DFT results

Task: estimate the DFT-r2SCAN result for TiMoRu2 (space group No. 123).
Answer: ΔHf -0.3 eV per atom

Q: What does PET-OMat-S (machine-learned potential) give for CsSnS3 (space group No. 2)?
A: The ΔHf is -0.7 eV per atom.

Q: What does TM give for AgCdSeF (space group P4/nmm)?
A: The ΔHf is -1.0 eV per atom.

Q: What does DFT-r2SCAN give for wolframite-type ScTaO4 (space group P2/c)?
A: The ΔHf is -3.5 eV per atom.

Task: estimate the DFT-PBEsol result for ZrPtNi3Pd (space group Cm) (Cm order with 42% unlike pairs).
Answer: ΔHf -0.5 eV per atom

Q: What does PET-MAD-S 1.6 (machine-learned potential) give for SnGe3Pb6 (space group No. 44)?
A: The ΔHf is 0.2 eV per atom.

Q: What does DFT-PBEsol give for ErZrBi (space group No. 129)?
A: The ΔHf is -0.6 eV per atom.

Task: estimate the PET-OMat-S (machine-learned potential) result for Ag2Co8Ni (space group No. 12).
Answer: ΔHf 0.2 eV per atom

Task: estimate the MS-B86bl result for NiFe (space group No. 221) (remark: doubtful: it includes the strain energy of another functional's geometry).
Answer: ΔHf 0.0 eV per atom

Q: What does PET-MAD-S 1.6 (machine-learned potential) give for TiV3C3 (space group No. 160)?
A: The ΔHf is -0.6 eV per atom.

Task: estimate the DFT (LDA) result for Ga4AlN2Sb3 (space group No. 160).
Answer: ΔHf 0.0 eV per atom

Q: What does BEEF-vdW give for Mn3Fe3Co2Ni2 (space group P4mm) (remark: doubtful)?
A: The ΔHf is 0.0 eV per atom.

Task: estimate the PET-OMAD-S (machine-learned potential) result for WTa3Se8 (space group No. 187) (remark: doubtful: it includes the strain energy of another functional's geometry).
Answer: ΔHf -0.8 eV per atom

Task: estimate the DFT-r2SCAN result for Ga2Al2AsSb3 (space group Fmm2) (Aem2 order).
Answer: ΔHf -0.3 eV per atom

Task: estimate the DFT-PBEsol result for Hg3Zn3S4Se2 (space group P3m1).
Answer: ΔHf -0.4 eV per atom

Q: What does DFT-r2SCAN give for KMg4PAs2 (space group No. 123)?
A: The ΔHf is -0.8 eV per atom.